formula; system; functional; remark; net Bader charge on the lower TaC per unit interface area [e/nm²]; net Bader charge per unit area of the upper Ir [e/nm²]
junction of (001)-oriented rock-salt TaC with (111)-oriented face-centered cubic iridium; layers listed bottom to top, 10:15 commensurate supercell, up to 1.9% strain, close-packed directions misaligned by 4° between successive crystals; DFT-r2SCAN; an idealized interface; 3.0; -3.0